Compound & Symmetry & Theory & Result \\
\hline
Mg$_2$Hg$_2$SeTe$_3$ & P3m1 & DFT-r2SCAN & volume 33.2 Å³ per atom \\
Au$_2$HgCl$_2$Br$_2$ & C2 & DFT (LDA) & electron effective mass 0.40 electron masses \\